Computed values

Within optB88-vdW, PdPt₂Te₃Se₃ (space group R3, #146) is found to have a formation energy of -0.3 eV atom⁻¹.